First-principles data

r2SCAN + one-dimensional multiphonon theory with HSE06 coupling run on monoclinic HfO2, Mn(Hf) defect, spin magnetic moments of 4 and 5 μB in charge states -1 and -2, respectively (remark: the host also self-traps holes; from an extrapolated curve; other routes probably dominate; such values missed their lab check badly, and real capture can be far faster) finished: σ_p(T = 300 K) for direct multiphonon capture of a hole at a defect of charge -2 = 3.6e-18 cm²
r2SCAN + one-dimensional multiphonon theory with HSE06 coupling run on 4H-SiC, S(Si) defect, at the k site of Si, total magnetic moment 0 μ_B for q = +2 and 1 μ_B for q = +1 (remark: the same atoms are lower as another defect; the carrier changes its orbital on the way; from an extrapolated curve; such values missed their lab check badly, and real capture can be far faster) finished: σ_n (direct multiphonon, 300 K, q = +2) = 7.8e-14 cm²
HISS + one-dimensional multiphonon theory with HSE06 coupling run on diamond cubic Si, Au(Si)–Sb(Si) center, spin magnetic moments of 1 and 2 μB in charge states +1 and 0, respectively (remark: the spin is unsure; the carrier changes its orbital on the way; from an extrapolated curve; such values missed their lab check badly, and real capture can be far faster) finished: σ_p(T = 300 K) for direct multiphonon capture of a hole at a defect of charge 0 = 1.8e-15 cm²
r2SCAN + one-dimensional multiphonon theory with HSE06 coupling run on β-Si3N4, Ag(Si) defect, spin magnetic moments of 3 and 2 μB in charge states 0 and -1, respectively (remark: from an extrapolated curve; other routes probably dominate; such values missed their lab check badly, and real capture can be far faster) finished: σ_p(T = 300 K) for direct multiphonon capture of a hole at a defect of charge -1 = 3.2e-14 cm²
r2SCAN + one-dimensional multiphonon theory with HSE06 coupling run on wurtzite GaN, O(i) defect, spin magnetic moments of 1 and 0 μB in charge states +1 and 0, respectively (remark: the same atoms are lower as another defect; from an extrapolated curve; such values missed their lab check badly, and real capture can be far faster) finished: σ_p(T = 300 K) for direct multiphonon capture of a hole at a defect of charge 0 = 5.2e-16 cm²
HISS + one-dimensional multiphonon theory with HSE06 coupling run on monoclinic ZrO2 (P21/c), Ca on Zr's site, net spin 0 μB at charge 0 and 1 μB at charge -1 (remark: one charge is never the lowest (negative U); the carrier changes its orbital on the way; one vibration describes it poorly; from an extrapolated curve; such values missed their lab check badly, and real capture can be far faster) finished: σ_n (direct multiphonon, 300 K, q = 0) = 3.8e-16 cm²
DD-r2SCAN + one-dimensional multiphonon theory with HSE06 coupling run on alpha-quartz SiO2, B(Si) defect, spin-polarized, total moment 2 μB at charge state +1 and 1 μB at charge state 0, not the lowest-energy structure but a metastable one at charge state +1 (remark: the same atoms are lower as another defect; the carrier changes its orbital on the way; from an extrapolated curve; near or past the s-wave limit, so it only shows fast capture; such values missed their lab check badly, and real capture can be far faster) finished: σ_p(T = 300 K) for direct multiphonon capture of a hole at a defect of charge 0 = 2e-14 cm²